Calculated properties

Compound; Space group; System; Method; Remark; Result
6-atom indium cluster supported on monolayer SnS2 in the 1T phase; -; unreacted adsorbed state; rev-vdW-DF2; "the same calculation in r2SCAN+rVV10 missed its lab check; a larger cell may hold a lower, longer shape; rests on an intact structure that is metastable against reacting with the surface"; heaped or upright minus flat-lying energy difference 0.67 eV
Ge(110), with one H on each top Ge atom; -; etch step (*Ge)(*GeH)2Ge(NH2) + HCl(g) → (*Ge)(*GeH)GeCl(NH2) + *GeH2 (HCl breaking the Ge-Ge chain bond), 1.36 nm² cell; rev-vdW-DF2//r²SCAN+rVV10; "r2SCAN+rVV10 missed its lab check on barriers; a higher saddle may lie on the way"; "saddle-point energy relative to the separated-reactant asymptote 1.27 eV; activation energy of the reverse reaction 0.47 eV"
PtSi; Pnma; MnP-type structure, axes b < a < c, in tension along [001], other stresses relaxed; DFT (PBEsol); "the same calculation in r2SCAN missed its lab check; in r2SCAN the structure is unstable, or nearly so, even before it's strained; earlier instabilities weren't tested"; theoretical tensile strength, taken at the first true-stress peak 16.0 GPa
adsorbate-free Pd (111) facet; -; Mo atom (bonded to 2 O and 2 Cl, and to Pd of the surface) of intact adsorbed MoO2Cl2, areal coverage of 0.95 per square nanometer; PBEsol ΔSCF on r²SCAN+rVV10 geometries; "not checked against measurements; at best metastable, as a reacted form is lower; less sure for a transition metal in a compound"; work-function-corrected Mo 3d5/2 BE shift (adsorbate-free surface Φ added) relative to Mo coordinated by 2 O and 2 Cl in gas-phase MoO2Cl2 -4.10 eV
Ir(111) surface, no adsorbates or surface termination groups; -; "reaction F* + SiMe3* → SiMe3F (ligand's removal by a reducing agent's fragment; following SiMe3F → SiMe3* + F*; the grafted Si is bonded to one Ir of the surface), 1.02 nm² surface cell"; r²SCAN+rVV10; "not checked against measurements; other bonds change too"; "reaction energy including product desorption -0.09 eV; reaction energy to the adsorbed products, before desorption -0.70 eV; desorption energy of the volatile product 0.61 eV"
gaseous Zn(nBu); -; name: butylzinc; binary-encounter-Bethe (BEB) theory on G0W0 levels//ωB97X-D3(BJ); this method missed its lab check; peak total electron-impact ionisation cross-section 15.3 Å²
amorphous In-Ga-Zn-O (In:Ga:Zn = 1:1:2); -; "O atom (bonded to 1 In, 1 Ga and 1 Zn; to 1 In, 1 Ga and 2 Zn without the defect; 3.46 Å from the defect) at an O vacancy (charge +2; the missing O was bonded to 1 In and 2 Ga; nearest metals Ga at 1.8 Å, In at 2.4 Å, Ga at 2.7 Å, Ga at 3.2 Å and In at 3.6 Å)"; HSE06 on r²SCAN geometries; "such values missed their lab check; a learned potential made the glass"; C_Q(¹⁷O) 5.64 MHz
non-crystalline Zn2SiO4; -; reaction Si-O + NH3 → Si-NH2 + H-O of one molecule with one Si-O bond, single site chosen for a low-energy product: bond length 1.65 Å, Si under attack bound to 4 O, departing O bound to 1 Si and 2 Zn with angles of 119° and 123° to that bond; transition-state theory on r²SCAN+rVV10; "not checked against measurements; a learned potential made the glass; other bonds change too; includes the molecule's move from another atom, where it may react more easily; rough, as the saddle's unstable mode wasn't resolved; no tunnelling or back reaction"; "log₁₀ A (pre-exponential factor A in s⁻¹, with zero-point correction, 25 °C) 14.0; log₁₀ A (pre-exponential factor A in s⁻¹, with zero-point correction, 400 °C) 13.5; log₁₀ A (pre-exponential factor A in s⁻¹, with zero-point correction, 900 °C) 13.4"
gas-phase dissociative electron attachment e⁻ + AlMe2(iPr-amd) → AlMe(iPr-amd)⁻ + CH3; -; iPr-amd: N,N'-diisopropylacetamidinato; r²SCAN-D4//ωB97X-D3(BJ); not checked against measurements; 0 K thermochemical limit for the reaction 3.08 eV
cell of 16 SrO formula units in the NaCl structure with 1 Ba substituting for Sr; -; zero stress, Im-3m, pseudocubic axes a ≤ b ≤ c; r²SCAN+rVV10; this method missed its lab check; "a-axis soft-mode frequency 191 cm^-1; soft-mode wavenumber along b 191 cm^-1; soft-mode frequency along the c axis 191 cm^-1; soft-mode fraction of the ionic dielectric constant along a 0.10; fraction of the b-axis ionic permittivity due to the soft mode 0.10; c-axis soft-mode contribution normalized to the c-axis ionic dielectric constant 0.10"
near-interface oxygen vacancy in a-La2O3/a-SiO2; -; 2.4 Å into the amorphous La2O3 from interface 1, total charge 0, reaction: the O vacancy + H2 → 2 H on its cations; hybrid DFT (HSE06); "one path at one site in one model; a doubtful saddle; no saddle lies above both ends; a lower spin state wasn't relaxed; not checked against measurements"; ETS relative to neutral site + H2(g) 0.26 eV
hydroxylated (101) surface of α-cristobalite SiO2, 4.9 OH nm⁻², all single silanols; -; "reaction O-SiHMe(OEt)* + O3 → O-SiMe(OEt)(OOOH)* (oxidant's insertion; following O-H* + SiHMe(OEt)2 → O-SiHMe(OEt)* + EtOH; the grafted Si is bonded to one O of the surface), 1.63 nm² surface cell"; RPBE//r²SCAN+rVV10; not checked against measurements; "reactant adsorption energy (negative if bound) 0.22 eV; ΔE_rxn from the separated reactants to the product -2.84 eV; energy change from the separated reactants to the product, at the best site located -2.95 eV"
monoclinic HfO2; P21/c; Nb on Hf's site next to interstitial H, net spin 1 μB at charge +1 and 0 μB at charge 0, in a metastable form at charge +1; hybrid DFT (HSE06); -; "configuration coordinate displacement ΔQ for the +1/0 transition 4.72 amu^½ Å; maximum ionic displacement between the +1 and 0 charge states 1.13 Å"
α-CaF2; -; F-site vacancy (V_F), spin state with total moment 0 μB for defect charge +1 and 1 μB for defect charge 0; DFT (r2SCAN); "from an extrapolated curve; such values missed their lab check"; "E(q = 0, Req of q = +1) − E(q = 0, Req of q = 0) 1.83 eV; Huang–Rhys S of the final charge state 0 after a vertical transition at the geometry of charge state +1 49"
gas-phase dissociative electron attachment e⁻ + InCl2(NEtMe) → InCl(NEtMe)⁻ + Cl; -; -; CCSD(T)//ωB97X-D3(BJ); not checked against measurements; 0 K thermochemical limit for the reaction 1.15 eV
the aqueous cleavage of the Si-Si bond of SiH3-SiH3 (a cluster model of silicon) by HF; -; 4 further explicit waters, etchant at 1 mol/L, associative path; PBE0-D3(BJ)/SMD//B3LYP-D4; this method missed its lab check; "Gibbs energy change ΔG for forming the prereaction complex from the separated reactants at 25 °C 28.2 kJ mol⁻¹; ΔG(separated reactants → TS1) for Si-F formation with 2 H transfers at 25 °C 83.8 kJ mol⁻¹; free energy ΔG of the reaction intermediate referenced to infinitely separated reactants (adduct, 25 °C) 77.9 kJ mol⁻¹; ΔG(separated reactants → product complex) at 25 °C -33.6 kJ mol⁻¹"
threefold-coordinated Si atom bonded to one Ge, one O and one Si near the interface of SiO2 with Si0.5Ge0.5(001) pseudomorphically strained to Si; -; 0.7 Å into the Si0.5Ge0.5 from interface 2, total charge 0, reaction: Si-H + H′2 → Si-H′ + HH′; hybrid DFT (HSE06); "one path at one site in one model; the products have a lower arrangement; this method missed its lab check"; final-state energy EFS measured from the neutral passivated site and gas-phase H2 at infinite separation 0.83 eV
splitting of surface-bound CH2CCH2 into surface-bound CH2CCH and one hydrogen adatom on the molybdenum/silicon-terminated (110) face of tetragonal MoSi2; -; -; r²SCAN+rVV10//rev-vdW-DF2; not checked against measurements; reaction energy at infinite separation of the adsorbed species 0.20 eV
Al-As bond breaking by HCl(aq) in AlAs modeled as an AlCl2(H2O)-AsH2 cluster; -; with 3 extra waters treated explicitly, 1 mol L⁻¹ preassembled etchant, metal first coordinates the incoming group; ωB97M-V/SMD//B3LYP-D4; "this method missed its lab check; includes the metal's uptake of water; the metal may hold too few waters"; "Gibbs energy change ΔG for forming the prereaction complex from the separated reactants at 25 °C 3.5 kJ mol⁻¹; ΔG(TS1) vs. separated reactants (H transfer, 25 °C) 25.4 kJ mol⁻¹; relative Gibbs free energy of INT1 vs. separated reactants (bond intact, no new non-water group on the metal, 25 °C) -83.8 kJ mol⁻¹; relative free energy of TS2 at 25 °C (Al-Cl bond formation, separated reactants taken as zero) -36.3 kJ mol⁻¹; Gibbs free energy of the second intermediate (bond intact, new non-water ligand on the metal) relative to the separated reactants at 25 °C -68.2 kJ mol⁻¹; ΔG(separated reactants → product complex) at 25 °C -87.6 kJ mol⁻¹"
C on O's site with added H near the interface of amorphous HfO2 on amorphous InGaZn4O7; -; 0.2 Å into the amorphous HfO2 from interface 1; hybrid DFT (HSE06); "one site in one model; includes a wider rearrangement of the stack; its depth differs with its charge; not checked against measurements"; binding energy of H relative to a free H atom (positive if bound), charge state 0 before and after binding 1.71 eV
β-Si3N4(10-10) slab capped with 4.5 NH2/nm² and 4.5 NH/nm²; -; "etch step (*N)Si(OH)3 + H2O(g) → *NH + Si(OH)4(g) (H2O breaking the last Si-N back bond; once the site has reacted with 2 H2O; the site also has a dative bond to *NH2), 1.32 nm² surface cell"; r²SCAN+rVV10; -; "pre-reaction highest occupied energy level of the slab with respect to vacuum -5.02 eV; slab LUMO energy vs. vacuum before the reaction step -0.95 eV; position of the slab's highest occupied electronic level after the step and loss of any gaseous product (vacuum level set to zero) -4.82 eV; E_LUMO − E_vac of the slab (after the step, any gaseous product desorbed) -0.76 eV"
cubic BN; F-43m; Ti interstitial (Ti_i), uncharged; DFT (r2SCAN); -; "on-site force constant of Ti along the softest direction 44.9 eV/Å²; intermediate principal value of the onsite force-constant tensor Φii of the titanium atom 44.9 eV/Å²; on-site spring constant k_max of titanium in the direction of greatest stiffness 88.4 eV/Å²"
gaseous GeMe3(CH2tBu); -; name: trimethyl(neopentyl)germane; binary-encounter-Bethe (BEB) theory on G0W0 levels//ωB97X-D3(BJ); not checked against measurements; electron ionization (EI) cross-section peak energy 70 eV
the gas-phase dissociation MoO2(NH2)(iPr-amd) → MoO2(iPr-amd) + NH2; -; iPr-amd: N,N'-diisopropylacetamidinato; B2GP-PLYP-D3(BJ)//ωB97X-D3(BJ); not checked against measurements; BDE(0 K) 2.94 eV
GaSb (space group F-43m) doped with 5.5×10²⁰ cm⁻³ Be occupying 3.12% of the Ga sublattice; -; without spin-orbit coupling, r2SCAN+rVV10 cell size and shape kept as before doping, periodically spaced neutral dopants; DFT (r2SCAN); the same calculation in HSE06 missed its lab check; theoretical Δ(EC − EV) on doping for the host-like band edges 0.040 eV
4H-SiC; -; substitutional Ta on the Si site (Ta_Si), 4H polytype, charge -1, spin 1, on the quasi-cubic site of Si, about C3v symmetry, nucleus: C with 3 Si at 1.83 to 1.84 Å and 1 Ta at 2.07 Å, 2.07 Å from the atom with the most spin, mean of 3 alike; r²SCAN on HSE06 geometries; -; net unpaired spin inside the atomic Voronoi polyhedron 0.063 electrons
freestanding (100)-oriented nonpolar Pbcn Hf0.5Zr0.5O2 thin film with a thickness of 6 cation layers; -; Miller indices referred to a 4.9 × 5.7 × 5.2 Å cell, alternating Hf and Zr planes, 1 O replaced by NH per 30 Å² cell on each surface; r²SCAN+rVV10; not checked against measurements; polymorph energy of the bulk from which the slab was cut, measured from the monoclinic (P21/c) bulk 131.9 meV per cation
polar orthorhombic ZrO2 (space group 29) with cation-site Ho at 6.25% and compensating O vacancies on 1.56% of the O sublattice; -; fully relaxed, single Zr30Ho2O63 SQS; r²SCAN+rVV10; -; "calculated density 6.173 g/cm³; effective polar-mode frequency 298 cm^-1"
solid Er(bipy)(C8H4F3O3)3 (C8H4F3O3 has SMILES O=C(C=C([O-])C(F)(F)F)c1ccco1); -; molecular crystal, space group P21/c, 4 formula units per primitive cell, an ordered model of a disordered crystal; rev-vdW-DF2; -; "calculated density 1.868 g/cm³; unit cell dimension along the unique axis 15.977 Å"
the gas-phase dissociative electron attachment e⁻ + TiH(vinyl)3 → Ti(vinyl)3⁻ (rearranged) + H; -; -; PBE0-D3(BJ)//ωB97X-D3(BJ); "not checked against measurements; a ground state's spin is unsure"; 0 K thermochemical limit for the reaction 1.82 eV
clean ZnS(110) in the B3 (zinc-blende) structure; -; etch step Cl2(g) → Cl (on 1 S) + Cl (on 1 Zn) (Cl2 breaking its Cl-Cl bond), 1.22 nm² surface cell; RPBE//r²SCAN+rVV10; not checked against measurements; "reactant adsorption energy before reaction (negative means binding) 0.08 eV; ΔE from the separated reactants to the product -0.22 eV"
a rearranged form of fluorinated hexagonal La2O3(0001), with F, after replacing 2.5 O per nm² by 2 F each; -; 1.20 nm² cell; HSE06//r²SCAN+rVV10; a rebuilt layer, which a real surface needn't reach; "VBM of the upper half of the slab vs. vacuum -7.28 eV; CBM of the slab's upper half vs. vacuum -0.97 eV"